compound; symmetry; case; theory; remark; highest phonon wavenumber at q = 0 (without LO–TO splitting) [1/cm]
MgZnO2; R-3m; +2.4% strain applied along the [0001] axis; GGA-PBE; without LO-TO splitting; 511